DFT results

| Crystal | Space group | Case | Theory | Remark | Result | experimental value |
|---|---|---|---|---|---|---|
| ordered WS1.5Se0.5 | C2/m | nanosheet, 1 layer | r2SCAN+D3(BJ)-ATM | - | cleaving energy 0.32 J/m^2 | - |
| ordered Sn0.375Ge0.625 | Pmc21 | As-for-Ge substitution (site 4 of 5), 10% As | PBE | - | DOS within ~0.4 eV of E_F 0.186 states/eV per atom | - |
| BeFeCoSi | F-43m | (110) surface, 9.4 Å film | PBE | doubtful: it includes the strain energy of another functional's geometry | surface energy σ 2.79 J/m^2 | - |
| Ga2TeS | - | sheet | vdW-DF | doubtful | ionization potential 5.33 eV | - |
| Zn3S2Se | P3m1 | - | PBE | doubtful: it includes the strain energy of another functional's geometry | formation energy -0.75 eV per atom | - |
| Zr2NiPtGe2 | P-4m2 | - | LDA | doubtful: it includes the strain energy of another functional's geometry | formation energy -0.94 eV per atom | - |
| BiOBr | - | Zn-for-Bi substitution in a sheet, 1 in 8 | PBE | doubtful: the moment doesn't fit the electron count, so bands are partly filled on this k-mesh | total spin magnetic moment of the cell 0.830 Bohr magnetons; largest atomic spin magnetic moment 0.099 Bohr magnetons | - |
| RuAuGe2 | Pmn21 | (100)-oriented surface, 5.5 Å film | PW91 | - | DOS within ~0.2 eV of E_F 0.551 states/eV per atom | - |
| YLuSi2O7 | C2 | neutral O interstitial, 33-atom cell, from the pure elements | r2SCAN | doubtful: it includes the strain energy of another functional's geometry | formation energy 1.61 eV | - |
| WMoSi4 | C2/m | - | PBE | - | formation energy -0.42 eV per atom | - |
| Sc2PCl3 | P4/mmm | Pb-for-Sc substitution, 1 in 8 | PBEsol | doubtful | DOS within ~0.4 eV of E_F 0.328 states/eV per atom | - |
| ordered Sn0.1Ge0.1Si0.8 | R3m | Ga-for-Sn substitution, 1 in 4 | PBE | doubtful: the moment doesn't fit the electron count, so bands are partly filled on this k-mesh | total spin magnetic moment of the cell 0.555 Bohr magnetons; largest atomic spin magnetic moment 0.037 Bohr magnetons | - |
| beta-Si3N4 | - | neutral O in an interstitial position, 28-atom cell, Si-rich | PBEsol+D3(BJ) | doubtful: it includes the strain energy of another functional's geometry | formation energy 1.30 eV | - |
| ordered FeGa1.5Al1.5 | P2/m | neutral Ga vacancy (site 1 of 3), 32-atom cell | PBE | doubtful: the moment doesn't fit the electron count, so bands are partly filled on this k-mesh | total spin magnetic moment of the cell 2.88 Bohr magnetons; largest atomic spin magnetic moment 1.137 Bohr magnetons | - |
| tetragonal BiOI | P4/nmm | - | PBE+D3(BJ) | - | calculated smallest valence-to-conduction band gap at the same k-point 1.862 eV | smallest direct gap = 1.94 eV (298 K, optical absorption) |
| PtPdGeSi | Pm | - | r2SCAN | - | DOS within ~0.4 eV of E_F 0.246 states/eV per atom | - |